First-principles data

r2SCAN+rVV10 predicts that PdSiS3 in C2/m has a harmonic mean of the directional hole effective masses of 1.452 mₑ and a median of the optical transition energies of 5.088 eV.
r2SCAN meta-GGA gives CaZnO2 in P3121 a harmonic mean of the directional hole effective masses of 3.558 mₑ.
r2SCAN-L gives Li2SrCaMg2Si2N6 in C2 a harmonic mean of the directional hole effective masses of 1.540 mₑ.
r2SCAN meta-GGA gives BaSr4Ta4O15 in P3m1 a harmonic mean of the directional hole effective masses of 1.530 mₑ.
r2SCAN+D3(BJ) predicts that SrV2O6 in C2/m has a harmonic mean of the directional hole effective masses of 1.599 mₑ.
r2SCAN meta-GGA predicts that YMn3Al2Ga2O12 in C2/m (remark: not the ground state; doubtful) has a harmonic mean of the directional hole effective masses of 3.674 mₑ.
DFT-LDA predicts that CsNaMgO2 in C2/c (remark: doubtful) has a harmonic mean of the directional hole effective masses of 3.397 mₑ.
BEEF-vdW gives Cs5H4Br in C2/m (remark: doubtful) a harmonic mean of the directional hole effective masses of 1.931 mₑ.
DFT (PBEsol) predicts that InGa3P3As in Pm has a harmonic mean of the directional hole effective masses of 0.182 mₑ, a G_VRH of 43.34 GPa, a Young's modulus E in the Hill approximation of 109.1 GPa, a ν (Hill average) of 0.259, a theoretical Vickers hardness (Hv, empirical model) of 6.544 GPa and a longitudinal sound speed in the polycrystalline material of 5.351 km/s.
EV93 predicts that InGaAl8As8Sb2 in C2 (remark: doubtful) has a harmonic mean of the directional hole effective masses of 0.394 mₑ.
r2SCAN meta-GGA predicts that InGa2YSc2N6 in Amm2 has a harmonic mean of the directional hole effective masses of 0.137 mₑ.
DFT (PBEsol) gives Cs5AuO2Te in P4/mmm (remark: doubtful) a harmonic mean of the directional hole effective masses of 1.666 mₑ.
DFT (PBEsol) predicts that Ba3Sr3S2Te2Se2 in P2/m has a harmonic mean of the directional hole effective masses of 0.392 mₑ, a G_VRH of 23.87 GPa, a Young's modulus E in the Hill approximation of 59.88 GPa, a maximum zone-centre vibrational frequency of the computational cell of 220.1 cm⁻¹, a ΔE_mix vs. P2/m Ba3STeSe and P2/m Sr3STeSe of 37.31 meV per atom and a ν (Hill average) of 0.254.
PBEsol+D3(BJ) gives a sheet of CdCl2 in R-3m (5 layers) (remark: doubtful) a harmonic mean of the directional hole effective masses of 5.100 mₑ.
r2SCAN meta-GGA predicts that Zn4Hf3SnO12 in P-1 (remark: doubtful) has a harmonic mean of the directional hole effective masses of 1.089 mₑ.
r2SCAN meta-GGA gives CdSbO2Cl in P21/m a harmonic mean of the directional hole effective masses of 1.187 mₑ.
DFT-LDA gives Ca4PbTe5 in I4/mmm a harmonic mean of the directional hole effective masses of 0.173 mₑ.
vdW-DF3-opt1 gives AlAsO4 in Cmmm a harmonic mean of the directional hole effective masses of 1.267 mₑ, a G_VRH of 139.6 GPa, a Young's modulus E in the Hill approximation of 345.8 GPa, a ν (Hill average) of 0.238 and a longitudinal sound speed in the polycrystalline material of 9.040 km/s.
r2SCAN meta-GGA predicts that CsClF2 in Pnnm (remark: doubtful: it relaxed to a cell whose proportions differ from the given one's by over 8%) has a harmonic mean of the directional hole effective masses of 4.319 mₑ.
DFT (PBEsol) gives Mg2HgZnSe4 in I-42m a harmonic mean of the directional hole effective masses of 0.277 mₑ, a G_VRH of 17.22 GPa, a Young's modulus E in the Hill approximation of 46.57 GPa, a stiffness matrix element C11 of 66.84 GPa, a stiffness matrix element C12 of 46.81 GPa and a stiffness matrix element C13 of 45.22 GPa.
HLE17 gives GaAlBAs3 in Cm a harmonic mean of the directional hole effective masses of 0.195 mₑ.
GAM predicts that Mg6SSe5 in C2/m (remark: doubtful) has a harmonic mean of the directional hole effective masses of 0.387 mₑ.
DFT-LDA gives Li2PbGeS3Se in Cm (remark: doubtful) a harmonic mean of the directional hole effective masses of 0.689 mₑ.
GAM gives Sc2NbVO8 in Amm2 (remark: doubtful) a harmonic mean of the directional hole effective masses of 5.587 mₑ.